{"formula": "Al2Co4MoTa", "sg": "P4/mmm, #123", "case": "+1.5% (001) biaxial strain", "xc": "r2SCAN", "magnetization M [μ_B/atom]": 0.62}
{"formula": "Mn2SiV", "sg": "P4/mmm, #123", "case": "+1.5% (001) biaxial strain", "xc": "WC", "magnetization M [μ_B/atom]": 0.22}
{"formula": "MgZn2-type Os2Pu", "xc": "TASK", "remark": "doubtful", "magnetization M [μ_B/atom]": 1.46}
{"formula": "Fe2NiSe4", "sg": "C2/m, #12", "case": "-2.25% (001) biaxial strain", "xc": "r2SCAN", "magnetization M [μ_B/atom]": 0.63}
{"formula": "NiPt3", "sg": "P4/mmm, #123", "xc": "r2SCAN", "magnetization M [μ_B/atom]": 0.50}
{"formula": "Ba2MnS3", "sg": "Pnma, #62", "case": "cell parameters taken from Ba2ZnS3", "xc": "vdW-DF2", "magnetization M [μ_B/atom]": 0.83}
{"formula": "Br6Cs2KV", "sg": "Fm-3m, #225", "case": "AFM, alternating (111) planes", "xc": "LDA", "magnetization M [μ_B/atom]": 0.00}
{"formula": "D019 Fe3Ga", "xc": "PBEsol+SOC", "magnetization M [μ_B/atom]": 1.59}